First-principles data

transition-state theory on r²SCAN+rVV10 predicts that the reaction N-H* + TiBr4 → N-TiBr3* + HBr on amorphous Si3N4 with 4.3 NH2 and 4.3 NH per nm² (1.16 nm² cell, gas at 10 Pa) (remark: this method missed its lab check on sticking probabilities; includes a surface proton's move; its edge-sharing tetrahedra may be unusually reactive; one patch of a glass that a learned potential made; the adsorbed by-product has given its proton to another atom; the saddle may be that of another motion; the slab has a lower form) has a log10 of the net rate per site in s⁻¹, ignoring competing reactions (150 °C) of -0.8, a log10 of the net rate per site in s⁻¹, ignoring competing reactions (250 °C) of 1.9, a log10 of the net rate per site in s⁻¹, ignoring competing reactions (350 °C) of 3.1 and a log10 of the net rate per site in s⁻¹, ignoring competing reactions (450 °C) of 2.7. transition-state theory on rev-vdW-DF2//r²SCAN+rVV10 predicts that the reaction Hf(NMe2)4 → Hf(NMe2)3* + NMe2* (Hf(NMe2)4 = tetrakis(dimethylamido)hafnium) at a full inhibitor layer of methoxytrimethylsilane (bound by SiMe3(OMe) → SiC4H11O* + ½ H2; 2.7 per nm²) on bare W(110) (1.48 nm² cell, gas at 10 Pa) (remark: not checked against measurements; the inhibitors move aside, over an unknown barrier; the product can fall back, so it assumes a further step that takes 1 s; with estimated vibrations) has a log10 of the net rate per site in s⁻¹, ignoring competing reactions (150 °C) of -28.9, a log10 of the net rate per site in s⁻¹, ignoring competing reactions (250 °C) of -24.7 and a log10 of the net rate per site in s⁻¹, ignoring competing reactions (350 °C) of -22.9. transition-state theory on HSE06-D3(BJ)//r²SCAN+rVV10 gives the reaction O-H* + SiMe3(NEt2) → O-SiMe3* + HNEt2 (SiMe3(NEt2) = (diethylamino)trimethylsilane) on a-HfO₂ (6.7 OH/nm²) (1.19 nm² cell, gas at 10 Pa) (remark: r2SCAN+rVV10 missed its lab check on sticking probabilities; one patch of a glass that a learned potential made; the saddle covers only part of the step) a log10 of the net rate per site in s⁻¹, ignoring competing reactions (150 °C) of -1.8, a log10 of the net rate per site in s⁻¹, ignoring competing reactions (250 °C) of -2.3, a log10 of the net rate per site in s⁻¹, ignoring competing reactions (350 °C) of -2.6 and a log10 of the net rate per site in s⁻¹, ignoring competing reactions (450 °C) of -2.8. transition-state theory on HSE06-D3(BJ)//r²SCAN+rVV10 gives the reaction O-H* + Ru(tmm)(CO)3 → O-Ru(CO)3(tmm·H)* (Ru(tmm)(CO)3 = tricarbonyl(trimethylenemethane)ruthenium) at a full inhibitor layer of (dimethylamino)trimethylsilane (bound by SiMe3(NMe2) + H* → SiC3H9* + C2H7N; 2.7 per nm²), less one molecule per cell, on a-WO₃ with 4.1 OH/nm² (W native oxide model) (1.46 nm² cell, gas at 10 Pa) (remark: not checked against measurements; a higher saddle may lie on the way; no saddle was found; one patch of a glass that a learned potential made; the product can fall back, so it assumes a further step that takes 1 s; the products lie above the transition state; with estimated vibrations) a log10 of the net rate per site in s⁻¹, ignoring competing reactions (150 °C) of -30.9, a log10 of the net rate per site in s⁻¹, ignoring competing reactions (250 °C) of -27.7 and a log10 of the net rate per site in s⁻¹, ignoring competing reactions (350 °C) of -25.5. transition-state theory on r²SCAN+rVV10 gives the reaction [CHO2]* + Ru(tmm)(CO)3 → [CHO2]Ru(tmm)(CO)2* + CO (Ru(tmm)(CO)3 = tricarbonyl(trimethylenemethane)ruthenium) at a full inhibitor layer of HCOOH (bound by HCOOH + OH* → CHO2* + H2O; 1.4 per nm²) on amorphous SiO₂ with a methylated surface, used as a model of SiOCH, having 2.8 Si-CH₃ and 1.4 OH per square nanometer (1.45 nm² cell, gas at 10 Pa) (remark: not checked against measurements; an unconfirmed saddle; one patch of a glass that a learned potential made; the slab may have a lower form; with estimated vibrations) a log10 of the net rate per site in s⁻¹, ignoring competing reactions (150 °C) of -18.6, a log10 of the net rate per site in s⁻¹, ignoring competing reactions (250 °C) of -15.2 and a log10 of the net rate per site in s⁻¹, ignoring competing reactions (350 °C) of -12.8. transition-state theory on r²SCAN+rVV10 predicts that the reaction Hf(OtBu)4 → Hf(OtBu)3* + OtBu* (Hf(OtBu)4 = tetrakis(tert-butoxo)hafnium) at a full inhibitor layer of acetylacetone (enol) (bound by Hacac → C5H7O2* + ½ H2; 2.7 per nm²) on pristine Cu(111) (1.48 nm² cell, gas at 10 Pa) (remark: not checked against measurements; an unconfirmed saddle; the inhibitors move aside, over an unknown barrier; the product can fall back, so it assumes a further step that takes 1 s; with estimated vibrations) has a log10 of the net rate per site in s⁻¹, ignoring competing reactions (150 °C) of -17.5, a log10 of the net rate per site in s⁻¹, ignoring competing reactions (250 °C) of -15.1 and a log10 of the net rate per site in s⁻¹, ignoring competing reactions (350 °C) of -14.5. transition-state theory on rev-vdW-DF2//r²SCAN+rVV10 gives the reaction MoOCl4 → MoOCl3* + Cl* on Ru(0001) + (2×2)-O_hcp at θ = 1/4 (1.01 nm² cell, gas at 10 Pa) (remark: this method missed its lab check on sticking probabilities; an upper limit; no saddle was found) a log10 of the net rate per site in s⁻¹, ignoring competing reactions (150 °C) of 4.2, a log10 of the net rate per site in s⁻¹, ignoring competing reactions (250 °C) of 4.2, a log10 of the net rate per site in s⁻¹, ignoring competing reactions (350 °C) of 4.1 and a log10 of the net rate per site in s⁻¹, ignoring competing reactions (450 °C) of 4.1. transition-state theory on rev-vdW-DF2//r²SCAN+rVV10 gives the reaction [C4H9S]* + TiCl4 → Cl* + [C4H9S]TiCl3* at a full inhibitor layer of butanethiol (bound by BuSH → C4H9S* + ½ H2; 5.6 per nm²) on bare TiN(100) surface (1.78 nm² cell, gas at 10 Pa) (remark: not checked against measurements; a higher saddle may lie on the way; from a constrained structure, not a true saddle; in the adsorbed product the ligand only bridges to the surface; other bonds change too; the product can fall back, so it assumes a further step that takes 1 s; the reference layer relaxed to a lower form; the top may be a constrained point on the way into the layer; with estimated vibrations) a log10 of the net rate per site in s⁻¹, ignoring competing reactions (150 °C) of -34.4, a log10 of the net rate per site in s⁻¹, ignoring competing reactions (250 °C) of -30.4 and a log10 of the net rate per site in s⁻¹, ignoring competing reactions (350 °C) of -27.6. transition-state theory on r²SCAN+rVV10 predicts that the reaction [C5H7O2]* + Ru(EtCp)2 → EtCp* + [C5H7O2]Ru(EtCp)* (Ru(EtCp)2 = bis(ethylcyclopentadienyl)ruthenium) at a full inhibitor layer of acetylacetone (enol) (bound by Hacac + OH* → C5H7O2* + H2O; 3.6 per nm²), less one molecule per cell, on a-Al₂O₃ (7.2 OH/nm²) (1.11 nm² cell, gas at 10 Pa) (remark: not checked against measurements; from a constrained structure, not a true saddle; one patch of a glass that a learned potential made; the final products' energy is unknown; the slab has a lower form; with estimated vibrations) has a log10 of the net rate per site in s⁻¹, ignoring competing reactions (150 °C) of -66.7, a log10 of the net rate per site in s⁻¹, ignoring competing reactions (250 °C) of -54.5 and a log10 of the net rate per site in s⁻¹, ignoring competing reactions (350 °C) of -46.1. transition-state theory on HSE06-D3(BJ)//r²SCAN+rVV10 gives the reaction B2H6 → B2H5* + H* (opening one of the surface's Si-Si bonds) on Si(100)-(2×1) with two H per dimer, one on each dimer atom (1.18 nm² cell, gas at 10 Pa) (remark: r2SCAN+rVV10 missed its lab check on sticking probabilities; a lower path may exist; with estimated vibrations) a log10 of the net rate per site in s⁻¹, ignoring competing reactions (150 °C) of -30.8, a log10 of the net rate per site in s⁻¹, ignoring competing reactions (250 °C) of -24.5, a log10 of the net rate per site in s⁻¹, ignoring competing reactions (350 °C) of -20.1 and a log10 of the net rate per site in s⁻¹, ignoring competing reactions (450 °C) of -17.0. transition-state theory on r²SCAN+rVV10 gives the reaction RuCp2 → Ru(C5H5)* + C5H5* (RuCp2 = bis(cyclopentadienyl)ruthenium) on pristine Mo(110) (1.12 nm² cell, gas at 10 Pa) (remark: this method missed its lab check on sticking probabilities; a higher saddle may lie on the way; crowded by its periodic images; the adsorbed molecule has a nearly broken bond; the product can fall back, so it assumes a further step that takes 1 s; with estimated vibrations) a log10 of the net rate per site in s⁻¹, ignoring competing reactions (150 °C) of 0.4, a log10 of the net rate per site in s⁻¹, ignoring competing reactions (250 °C) of 2.7, a log10 of the net rate per site in s⁻¹, ignoring competing reactions (350 °C) of 3.6 and a log10 of the net rate per site in s⁻¹, ignoring competing reactions (450 °C) of 3.2. transition-state theory on rev-vdW-DF2//r²SCAN+rVV10 predicts that the reaction [C4H9S]* + MoO2Cl2 → Cl* + [C4H9S]MoO2Cl at a full inhibitor layer of butanethiol (bound by BuSH + OH* → C4H9S* + H2O; 4.1 per nm²), less one molecule per cell, on amorphous MoO₃ slab with a surface OH density of 4.1 per nm², modeling the native oxide on molybdenum (1.46 nm² cell, gas at 10 Pa) (remark: not checked against measurements; from a constrained structure, not a true saddle; in the adsorbed product the ligand only bridges to the surface; its electronic state is in doubt; one patch of a glass that a learned potential made; with estimated vibrations) has a log10 of the net rate per site in s⁻¹, ignoring competing reactions (250 °C) of -4.3, a log10 of the net rate per site in s⁻¹, ignoring competing reactions (400 °C) of -3.3 and a log10 of the net rate per site in s⁻¹, ignoring competing reactions (550 °C) of -2.7.